Simulation summary

Mg3PtGa3Si2 in No. 189 | DFT (r2SCAN) | average volume of magnesium atoms by Bader partitioning: 6.1 Å3 | average volume of platinum atoms by Bader partitioning: 27.3 Å3 | average volume of gallium atoms by Bader partitioning: 16.9 Å3 | average volume of silicon atoms by Bader partitioning: 28.7 Å3
Y8Ga3Te4Se in No. 166 | r2SCAN+rVV10 | average volume of yttrium atoms by Bader partitioning: 17.1 Å3 | average volume of gallium atoms by Bader partitioning: 35.4 Å3 | average volume of tellurium atoms by Bader partitioning: 39.9 Å3 | average volume of selenium atoms by Bader partitioning: 33.0 Å3
CeRhSi in Pnma | DFT (r2SCAN) | average volume of cerium atoms by Bader partitioning: 19.2 Å3 | average volume of rhodium atoms by Bader partitioning: 19.8 Å3 | average volume of silicon atoms by Bader partitioning: 16.3 Å3
CsLuMo2O8 in P-3m1 | DFT (r2SCAN) | average volume of cesium atoms by Bader partitioning: 36.4 Å3 | average volume of lutetium atoms by Bader partitioning: 12.0 Å3 | average volume of molybdenum atoms by Bader partitioning: 11.6 Å3 | average volume of oxygen atoms by Bader partitioning: 19.6 Å3
TiTaWRu in No. 99 | DFT (r2SCAN) | average volume of titanium atoms by Bader partitioning: 9.6 Å3 | average volume of tantalum atoms by Bader partitioning: 13.9 Å3 | average volume of tungsten atoms by Bader partitioning: 19.9 Å3 | average volume of ruthenium atoms by Bader partitioning: 19.5 Å3
Hf6IrSb2 in P-62m | DFT (r2SCAN) | average volume of hafnium atoms by Bader partitioning: 17.2 Å3 | average volume of iridium atoms by Bader partitioning: 27.4 Å3 | average volume of antimony atoms by Bader partitioning: 29.6 Å3
SrAu4Sn in No. 216 | DFT (r2SCAN) | average volume of strontium atoms by Bader partitioning: 17.3 Å3 | average volume of gold atoms by Bader partitioning: 21.5 Å3 | average volume of tin atoms by Bader partitioning: 25.6 Å3
Sr2Zn2Bi3 in No. 12 | r2SCAN+rVV10 | average volume of strontium atoms by Bader partitioning: 20.8 Å3 | average volume of zinc atoms by Bader partitioning: 19.8 Å3 | average volume of bismuth atoms by Bader partitioning: 43.5 Å3